transition-state theory on HSE06-D3(BJ)//r²SCAN+rVV10 with a ωB97M-V cluster correction run on amorphous SiO2 with 1.4 free OH per nm², etch step (*O)SiF3 + HF(g) + HF(g) → *OH + HF(g) + SiF4(g) (HF breaking the last Si-O back bond, with a second HF as the proton's relay; once the site has reacted with 2 HF), at the Si that starts bonded to F at 1.56, F at 1.57, F at 1.58 and O at 1.59 Å, whose 1.59 Å bond breaks, 1.45 nm² cell (remark: r2SCAN+rVV10 missed its lab check on barriers; a lower path may exist; one patch of a glass that a learned potential made; one site of one small amorphous model; the barrier may be largely the molecule's release from another site; the surface is metastable, as it has a lower form) finished: log10 of the forward rate constant (s⁻¹) at 25 °C, starting from the adsorbed reactant = -12.4, log10 of the forward rate constant (s⁻¹) at 250 °C, starting from the adsorbed reactant = -1.8, log10 of the forward rate constant (s⁻¹) at 600 °C, starting from the adsorbed reactant = 3.8